{"formula": "4H-SiC", "case": "complex formed by Cl incorporated on the C sublattice and Ti incorporated on the Si sublattice (ClC–TiSi), 4H polytype, charge 0, spin 1/2, on the quasi-cubic site of C and the quasi-cubic site of Si, about Cs symmetry, nucleus: Ti with 4 C at 1.96 to 2.39 Å, 1 Cl at 2.41 Å and 1 Si at 2.64 Å, part of the defect and with the most spin", "xc": "HSE06 hybrid DFT", "remark": "transition-metal guests' couplings missed their lab check; the ground state is unsure; much of the isotropic part may be the PAW potential's error; the orbital term is left out, and may be large", "⁴⁷Ti hyperfine matrix eigenvalue with the smallest absolute value [MHz]": 23.6, "⁴⁷Ti hyperfine matrix eigenvalue with the second-largest absolute value [MHz]": 23.9, "principal value of A(⁴⁷Ti) with the largest magnitude [MHz]": 60.9, "core correction A_1c to the isotropic ⁴⁷Ti HFCC [MHz]": 44.6}